{"formula": "wurtzite AlN with Y on 33.3% of the cation sites", "case": "(0001) film at -2% biaxial strain, one quasi-random Al32Y16N48 cell, uniform polarization reversal through the layered hexagonal structure", "xc": "DFT (r2SCAN)", "c-axis spontaneous polarization, half the polarization change on switching [μC/cm2]": 117.3}